With HISS, we obtain for Ti₆PdPt in Pm3̄, no. 200 a computed band gap of 0.00 eV.
With EAM (force field), we obtain for Ni₅Al in Cmmm, no. 65 ([001] axis strained uniaxially by -3%) a mean atomic volume of 10.9 A^3/atom.
Calculations on AgAlO₂ in Pna2₁, no. 33 with MACE-MPA-0 (machine-learned potential) yield a frequency of the lowest Γ-point optical mode (negative values denote imaginary frequencies) of 38.94 cm^-1.
Calculations on Zr₄N₃ in Cmmm, no. 65 with r2SCAN yield a computed band gap of 0.00 eV.
Calculations on Ca₄N₄SeS in C2, no. 5 with PET-MAD-S 1.6 (machine-learned potential) yield a GH of 30.62 GPa, an E_VRH of 77.28 GPa, a highest phonon frequency at q = 0 for the cell used in the calculation of 1610 cm^-1, a Ca₂N₂S–Ca₂N₂Se mixing energy (C2/c endmembers as reference) of 1.999 meV atom⁻¹, a ν (Hill average) of 0.262 and a longitudinal acoustic velocity (polycrystalline average) of 5.633 km/s.
With HSE06, we obtain for RbTlPdF₃Br in Pm, no. 6 ((001)-plane biaxial strain: -2%) a computed direct band gap of 2.844 eV.
With r2SCAN, we obtain for TiTa₂W₃ in P3̄m1, no. 164 a mean atomic volume of 16.5 A^3/atom.
With HSE06, we obtain for GaAs in P6₃/mmc, no. 194 a density of electronic states g(E) within roughly 0.2 eV on either side of the Fermi level of 0.315 states/eV per atom and a Fermi-surface average of vF of 10.79 10⁵ m/s.
Calculations on ScIn₂GaO₆ in P6̄m2, no. 187 with PBEsol yield a K0 of 175 GPa.
Calculations on Ca₂NiRh in Immm, no. 71 with BLYP yield a density of electronic states g(E) within roughly 0.4 eV on either side of the Fermi level of 0.553 states/eV per atom.
Calculations on ZrTiSi in I4/mmm, no. 139 with LDA (remark: doubtful: it includes the strain energy of another functional's geometry) yield an enthalpy of formation of -0.82 eV atom⁻¹.
Calculations on Sr₄SiGeO₈ in F222, no. 22 (strained +0.75% in shear between [100] and [001]) with B3LYP yield a computed direct band gap of 5.679 eV, a ΔE vs. the undeformed cell of 0.096 meV atom⁻¹ and a shearing stress of 0.256 GPa.
Calculations on Sr₂AuP in R3̄m, no. 166 with rMS-RPBEl yield a computed direct band gap of 0.723 eV.
Calculations on HfZr₂N in C2, no. 5 with PET-OMat-S (machine-learned potential) yield a GH of 69.14 GPa, an E_VRH of 178.0 GPa, a highest phonon frequency at q = 0 for the cell used in the calculation of 508.3 cm^-1, a Hf₃N–Zr₃N mixing energy (P6322 endmembers as reference) of -1.513 meV atom⁻¹, a ν (Hill average) of 0.287 and a longitudinal acoustic velocity (polycrystalline average) of 5.176 km/s.
With HSE06, we obtain for Ti₄P₅ in I4/m, no. 87 a computed band gap of 0.00 eV.
Calculations on GaAsO4 in Cmmm with AFQMC yield an E_coh of 4.503 eV atom⁻¹.
With r2SCAN+rVV10, we obtain for ZrNbMo₄ in P3̄m1, no. 164 a density of electronic states g(E) within roughly 0.2 eV on either side of the Fermi level of 0.647 states/eV per atom.
With r2SCAN, we obtain for NbAl in P2₁/m, no. 11 (at the lattice parameters of VAl) an average nearest-neighbor distance of 2.612 Å and an avg. NN distance at the Nb site (12 neighbors) of 2.730 Å.
With PBEsol, we obtain for HfTi2 in P-6m2 a resistivity ρ at 300 K of 53.5 μΩ·cm.
Calculations on RbK₃Zn₂As₂H₂ in Pm, no. 6 (uniaxially strained by -3.6% along [001], zero transverse strain) with PBEsol yield a frequency of the lowest Γ-point optical mode (negative values denote imaginary frequencies) of 47.43 cm^-1, an average electronic part of the relative permittivity of 6.052 and an orientationally averaged refractive index in the long-wavelength limit of 2.460.
Calculations on TiCoIrAl in Pmmm with r2SCAN yield a D_calc of 10.05 g/cc, an average nearest-neighbor distance of 2.589 Å, an a-axis lattice constant of 2.989 Å, a b-axis length of 4.227 Å, a lattice constant c of 4.262 Å and an avg. NN distance at the Ir site (14 neighbors) of 2.768 Å.
With PBEsol, we obtain for MgCdS₂ in P3m1, no. 156 ([11̄00] axis strained uniaxially by -1%) a ΔE vs. the undeformed cell of 0.372 meV atom⁻¹ and a σ (uniaxial, tension positive) of -0.482 GPa.
Calculations on ThNBr in P4/nmm (-1% biaxial strain in the (001) plane) with PBEsol (remark: doubtful: it relaxed to a cell whose proportions differ from the given one's by over 8%) yield a mean atomic volume of 20.7 A^3/atom.
Calculations on BaAg₄Sb₂ in R3̄m, no. 166 with HSE06 yield a mean atomic volume of 25.0 A^3/atom.
With SCAN, we obtain for HfNb2 in P-6m2 an enthalpy of formation of 0.20 eV atom⁻¹.
Calculations on YZrP₂ in P4/mmm, no. 123 with PBEsol yield an enthalpy of formation of -1.53 eV atom⁻¹.
Calculations on FeNiPt8 in P2/m with PBEsol yield a D_calc of 19.36 g/cc, an average nearest-neighbor distance of 2.639 Å, an a-axis lattice constant of 4.727 Å, a b-axis length of 2.737 Å, a lattice constant c of 11.21 Å and an interaxial angle β in the conventional cell of 97.96 °.
With PBE0+SOC, we obtain for CdSnGeZnO₄ in Pm, no. 6 (strained +4.5% in shear between [010] and [001]) a computed band gap of 2.37 eV.
With r2SCAN-L, we obtain for SrCaPb₂TeSe₃ in Pm, no. 6 a me* of 0.25 m₀.
With optB88-vdW, we obtain for HfPtSSe₃ in Pm, no. 6 a mean atomic volume of 23.1 A^3/atom.
Calculations on TaPd₅ in Cmmm, no. 65 with HSE06 yield a mean atomic volume of 15.1 A^3/atom.
Calculations on YCu₄Zn₂ in I4/mmm, no. 139 with r2SCAN yield a density of electronic states g(E) within roughly 0.4 eV on either side of the Fermi level of 0.405 states/eV per atom.